Calculated properties

1. BaSrZrTiO6 (I-4), (100) surface, 5.7 Å film: GGA-PBEsol E_vac − E_CBM 1.3 eV
2. orthorhombic ordered Ba0.5Sr0.5Si2 (C2221), (110) surface plane, 20.0 Å slab: r²SCAN valence band maximum below the vacuum level 3.3 eV
3. orthorhombic AuRuGe2 (Pmn21), (100) surface plane, 3.7 Å slab: GGA-PBEsol mean distance to the closest neighbouring atom 2.486 angstrom, film thickness (nucleus to nucleus) 2.637 angstrom, minimum nearest-neighbour distance 2.486 angstrom
4. L10 PtNi (P4/mmm), (110) surface plane, 7.7 Å slab: GGA-PBE γ_surf 2.0 J m-2
5. rhombohedral GeBiTe2 (R-3m), (11-20) surface plane, 6.2 Å slab: GGA-PBEsol γ_surf 0.5 J m-2
6. hexagonal Pt2Si3 (P63/mmc), (0001) surface plane, 18.1 Å slab: r²SCAN γ_surf 1.3 J m-2
7. orthorhombic ordered CdS0.2Se0.8 (Imm2), neutral interstitial Li atom (Li_{i}), 30-atom supercell, referenced to the pure elements: r²SCAN defect formation enthalpy ΔH_f -0.3 eV
8. Mo2W2Se3STe4, sheet: r²SCAN mean distance to the closest neighbouring atom 2.556 angstrom, out-of-plane distance between the outermost atoms 3.515 angstrom, unit-cell edge length a 6.840 angstrom, unit-cell edge length b 11.85 angstrom, mean interatomic distance between sulfur and its 3 nearest neighbouring atoms 2.422 angstrom, mean interatomic distance between selenium and its 3 nearest neighbouring atoms 2.557 angstrom
9. orthorhombic NbAlO4 (Pbcn), Hg replacing Al (HgAl), 1/8 substitution: r²SCAN (remark: doubtful) substitutional energy 10.1 eV
10. Nb2C, (10-10) film, ≈11 Å thick, Nb → Ta substitution at the outermost Nb sites: GGA-PBE mean distance to the closest neighbouring atom 2.159 angstrom, out-of-plane distance between the outermost atoms 9.453 angstrom, shortest interatomic distance between a substituted site and the remainder of the film 2.100 angstrom
11. dhcp Cu: rSCAN mean density of states in a window of roughly ±0.4 eV centred on E_F 0.281 states/eV per atom
12. Zn3InGaO6 (R3m): GGA-PBEsol theoretical maximum gap around the Fermi energy 1.030 eV, theoretical energy gap between occupied and unoccupied states 1.030 eV; vs experiment: Zn3InGaO6 (amorphous): optical gap 2.95 eV (298 K, nominal target composition, film Zn content differs, Tauc plot)
13. Rh (Fm-3m), (111) surface, 4.4 Å film: r²SCAN γ_surf 2.2 J m-2
14. Al3As2Sb (Cm), neutral As-on-Al antisite (next to 2 As and 2 Sb), 30-atom cell: HSE06@PBE theoretical maximum gap around the Fermi energy 0.685 eV, theoretical energy gap between occupied and unoccupied states 0.685 eV
15. chalcopyrite GaCuSe2 (I-42d), (110) surface plane, 10.0 Å slab: HSEsol theoretical lowest direct band-gap energy E_dir 1.875 eV; vs experiment: bulk GaCuSe2 (chalcopyrite, I-42d): band gap 1.67 eV (direct)
16. monoclinic PtSnS4 (P2/m): LDA theoretical band gap 0.5 eV